fcc Cu Σ11 (332)[11̄0] symmetric tilt grain boundary containing Ru solute, one solute atom per 1.20 nm² by RPBE (remark: only its sign in r2SCAN was checked against measurements) → effect of solute on work of separation, per solute atom, Rice-Wang (positive = cohesion-enhancing, negative = embrittling), without solute rearrangement to other surface sites 0.42 eV
interstitial B at the (211) TB in C11b-type WSi₂, one solute atom per 0.85 nm² by RPBE (remark: not checked against measurements) → Rice-Wang change in cleavage work per impurity atom (negative when embrittling), impurity at its minimum-energy site on either cleaved surface -0.96 eV
Nb at the Mo(110)/β-Si₃N₄(0001) coincidence interface, one solute atom per 1.05 nm², matched at 15:2 surface cells, rotated by 19.5°, Si3N4 strained by 3.6% and 1.5% by RPBE (remark: the same calculation in r2SCAN missed its lab check; an idealized interface, with no sites tried inside the Si3N4; includes a transfer of charge that parted faces wouldn't have) → change in ideal work of separation per segregant atom, Rice-Wang thermodynamic model, segregant on the Si₃N₄ fracture surface (negative if embrittling) 0.79 eV
Cl substituting for Ni at the coincidence interface of Si-terminated NiSi2(111) with Ti-terminated TiN(111), one solute atom per 0.88 nm², matched at 7:12 surface cells, rotated by 10.9°, TiN strained by -2.8% and -2.8% by DFT-PBEsol (remark: the same calculation in r2SCAN missed its lab check; an idealized interface, with no sites tried inside the TiN; the conductor would break within itself first) → change in ideal work of separation per segregant atom, Rice-Wang thermodynamic model, segregant on the TiN fracture surface (negative if embrittling) -3.62 eV
interstitial N at the coincidence interface of tetragonal WSi₂(110) with Ti-terminated TiN(111), one solute atom per 0.71 nm², matched at 4:9 surface cells, rotated by 0.2°, TiN strained by 1.2% and 0.4% by DFT-r2SCAN (remark: this method missed its lab check; an idealized interface, with no sites tried inside the TiN; the conductor would break within itself first) → change in ideal work of separation per segregant atom, Rice-Wang thermodynamic model, segregant on the TiN fracture surface (negative if embrittling) -1.94 eV, ΔW_sep (solute on the TiN fracture surface) -0.44 J/m^2
Cl→Al substitution (Cl in place of Al) at the Σ3 (112)[11̄0] symmetric tilt GB in CsCl-structure RuAl, one solute atom per 0.87 nm² by DFT-r2SCAN (remark: not checked against measurements; the host has moments that may be an artifact) → Rice-Wang change in cleavage work per impurity atom (negative when embrittling), impurity at its minimum-energy site on either cleaved surface -3.71 eV, Δ(2γ_int), solute at its most stable site on either fracture surface -0.68 J/m^2, ΔE_seg,surf vs substitutional site in bulk RuAl, most stable site on either fracture surface, negative if bound -4.57 eV
Mn at the Σ5 (001) twist grain boundary in fcc Rh, one solute atom per 0.72 nm² by RPBE (remark: only its sign in r2SCAN was checked against measurements) → Rice-Wang change in cleavage work per impurity atom (negative when embrittling), impurity at its minimum-energy site on either cleaved surface -0.02 eV
S at the coincidence boundary between Ir (111) and TiN (001), one solute atom per 1.02 nm², matched at 16:11 surface cells, rotated by 4.3°, TiN strained by 3.6% and 0.3% by DFT-r2SCAN (remark: this method missed its lab check; an idealized interface, with no sites tried inside the TiN) → change in ideal work of separation per segregant atom, Rice-Wang thermodynamic model, segregant on the TiN fracture surface (negative if embrittling) -1.95 eV, ΔW_sep (solute on the TiN fracture surface) -0.31 J/m^2
interstitial O segregated to the (114)[11̄0] STGB of C11b-structured MoSi₂, one solute atom per 0.81 nm² by DFT-r2SCAN (remark: not checked against measurements; the host has moments that may be an artifact; the fracture surfaces are metastable) → Rice-Wang change in cleavage work per impurity atom (negative when embrittling), impurity at its minimum-energy site on either cleaved surface -1.73 eV, Δ(2γ_int), solute at its most stable site on either fracture surface -0.34 J/m^2, surface segregation energy from an interstitial site in bulk MoSi₂, solute at its most stable site on either fracture surface (negative if bound) -4.59 eV
Ru→Ir substitution (Ru in place of Ir) at the Σ3 (112)[11̄0] symmetric tilt GB in CsCl-structure IrAl, one solute atom per 0.88 nm² by DFT-PBEsol (remark: not checked against measurements) → Rice-Wang change in cleavage work per impurity atom (negative when embrittling), impurity at its minimum-energy site on either cleaved surface 0.37 eV
B at the Cu(111)/β-Si₃N₄(0001) coincidence interface, one solute atom per 0.50 nm², matched at 9:1 surface cells, rotated by 0°, Si3N4 strained by -0.3% and -0.3% by DFT-r2SCAN (remark: this method missed its lab check; an idealized interface, with no sites tried inside the Si3N4; the fracture surfaces are metastable; may not be fully relaxed; the conductor would break within itself first) → solute-induced change in the work of separation per solute atom in the Rice-Wang model, solute on the Cu side after fracture (negative = embrittling) 0.02 eV, solute-induced change in work of separation, with the solute on the Cu side after fracture 0.01 J/m^2
Ge at the bcc Mo Σ9 (114)[11̄0] symmetric tilt GB, one solute atom per 0.84 nm² by DFT-r2SCAN (remark: only its sign was checked against measurements) → effect of solute on work of separation, per solute atom, Rice-Wang (positive = cohesion-enhancing, negative = embrittling), without solute rearrangement to other surface sites -1.17 eV, ΔW_sep per unit area, no solute redistribution after cleavage -0.22 J/m^2
S on the Co site at the Σ11 (113)[11̄0] symmetric tilt grain boundary in fluorite CoSi₂, one solute atom per 0.94 nm² by DFT-PBEsol (remark: not checked against measurements; the fracture surfaces are metastable) → Rice-Wang change in cleavage work per impurity atom (negative when embrittling), impurity at its minimum-energy site on either cleaved surface -1.99 eV
molybdenum at the coincidence-lattice interface between Ru(0001) and the Ta-terminated (0001) face of WC-type TaN, one solute atom per 1.01 nm², matched at 16:13 surface cells, rotated by 13.9°, TaN strained by 2.2% and 2.2% by DFT-PBEsol (remark: the same calculation in r2SCAN missed its lab check; an idealized interface, with no sites tried inside the TaN; the conductor would break within itself first) → change in ideal work of separation per segregant atom, Rice-Wang thermodynamic model, segregant on the TaN fracture surface (negative if embrittling) 1.36 eV
interfacial H in the Mo(110)/N-TiN(111) coincidence interface (N-terminated TiN), one solute atom per 0.98 nm², matched at 14:13 surface cells, rotated by 0.8°, TiN strained by 0.2% and -2.7% by RPBE (remark: the same calculation in r2SCAN missed its lab check; an idealized interface, with no sites tried inside the TiN; the fracture surfaces are metastable) → solute-induced change in the work of separation per solute atom in the Rice-Wang model, solute on the Mo side after fracture (negative = embrittling) -0.78 eV
Zr at the Σ7 (21-30)[0001] symmetric tilt grain boundary in hcp Ru, one solute atom per 0.61 nm² by DFT-PBEsol (remark: only its sign in r2SCAN was checked against measurements; the host has moments that may be an artifact) → effect of solute on work of separation, per solute atom, Rice-Wang (positive = cohesion-enhancing, negative = embrittling), without solute rearrangement to other surface sites 0.29 eV